Task: estimate the r2SCAN result for orthorhombic Al2Co2La5 [No. 55].
Answer: mean Bader basin volume (La) 27.1 Å³, mean Bader basin volume (Co) 21.2 Å³ and mean Bader basin volume (Al) 25.9 Å³

Task: estimate the r2SCAN result for fluorite-type In2Pt.
Answer: mean Bader basin volume (Pt) 25.8 Å³ and mean Bader basin volume (In) 19.9 Å³

Task: estimate the r2SCAN result for monoclinic InSe3V [No. 11].
Answer: mean Bader basin volume (In) 19.9 Å³, mean Bader basin volume (V) 11.2 Å³ and mean Bader basin volume (Se) 29.9 Å³

Q: What does r2SCAN give for monoclinic CoGeSe [No. 4]?
A: The mean Bader basin volume (Ge) is 16.4 Å³, the mean Bader basin volume (Co) is 11.5 Å³ and the mean Bader basin volume (Se) is 19.4 Å³.

Q: What does r2SCAN give for rhombohedral CaLa2Ni3Pt6 [No. 166]?
A: The mean Bader basin volume (Ca) is 13.4 Å³, the mean Bader basin volume (La) is 19.4 Å³, the mean Bader basin volume (Ni) is 12.9 Å³ and the mean Bader basin volume (Pt) is 20.5 Å³.

Task: estimate the r²SCAN+rVV10 result for orthorhombic As4Mg3Rb2Si [No. 21].
Answer: mean Bader basin volume (Rb) 29.4 Å³, mean Bader basin volume (Mg) 6.7 Å³, mean Bader basin volume (Si) 15.8 Å³ and mean Bader basin volume (As) 42.6 Å³

Task: estimate the r²SCAN+rVV10 result for orthorhombic BiCaGe [No. 63].
Answer: mean Bader basin volume (Ca) 15.2 Å³, mean Bader basin volume (Ge) 29.4 Å³ and mean Bader basin volume (Bi) 36.0 Å³

Task: estimate the r2SCAN result for Sr2Rh4Ga3Sn [P-4m2].
Answer: mean Bader basin volume (Sr) 18.0 Å³, mean Bader basin volume (Rh) 23.0 Å³, mean Bader basin volume (Ga) 16.3 Å³ and mean Bader basin volume (Sn) 21.1 Å³